Simulation summary

rhombohedral CdTeI6 (R3) | r2SCAN+rVV10 | bulk modulus: 14 GPa
monoclinic RbBa2PO3NF (P2_1/c) | DFT (r2SCAN) | bulk modulus: 66 GPa
cubic Al4AsP3 (P-43m) | DFT (r2SCAN) | bulk modulus: 86 GPa
rhombohedral sodium bismuth niobium oxide (Na7Bi2Nb5O21) (R3) | DFT (r2SCAN) | bulk modulus: 124 GPa
orthorhombic Sr2BN2Cl (Pnma) | DFT (r2SCAN) | bulk modulus: 57 GPa
KTaN2 (P4/nmm) | r2SCAN+rVV10 | bulk modulus: 86 GPa
cubic intermetallic Co3Ni (Pm-3m) | DFT (r2SCAN) | bulk modulus: 214 GPa
OsIrSiP7 (P21) | DFT (r2SCAN) | bulk modulus: 167 GPa
La7Mo8O24 (P1) | r2SCAN+U | bulk modulus: 171 GPa
MoF3 (Pm-3m) | r2SCAN+U+rVV10 | bulk modulus: 104 GPa
monoclinic IrSiSe (P2_1/c) | DFT (r2SCAN) | bulk modulus: 157 GPa
Rh4CuCd5 (P4/m) | DFT (r2SCAN) | bulk modulus: 141 GPa
tetragonal cobalt zinc nitride (Co2Zn2N) (P4/mmm) | DFT (r2SCAN) | bulk modulus: 166 GPa
orthorhombic La2Pt2SiAs (Imm2) | DFT (r2SCAN) | bulk modulus: 111 GPa
hexagonal hafnium indium antimonide (Hf5InSb3) (P6_3/mcm) | DFT (r2SCAN) | bulk modulus: 120 GPa
monoclinic CaLaHgAuO4 (P2/m) | DFT (r2SCAN) | bulk modulus: 85 GPa
Nb8Co2Al9 (P-6m2) | DFT (r2SCAN) | bulk modulus: 165 GPa
cubic Co7GeN (F-43m) | DFT (r2SCAN) | bulk modulus: 228 GPa
tetragonal strontium ruthenium phosphide (Sr8Ru15P16) (P-4m2) | DFT (r2SCAN) | bulk modulus: 91 GPa
hexagonal manganese silicide (MnSi2) (P6_222) | DFT (r2SCAN) | bulk modulus: 209 GPa
monoclinic Bi3Sb2Br2F13 (Cc) | r2SCAN+rVV10 | bulk modulus: 30 GPa
tetragonal BaSrCaH4F2 (I4mm) | DFT (r2SCAN) | bulk modulus: 45 GPa
Cr7C5 (C2/m) | DFT (r2SCAN) | bulk modulus: 164 GPa
K2ZrGe2O7 (C2/c) | r2SCAN+rVV10 | bulk modulus: 72 GPa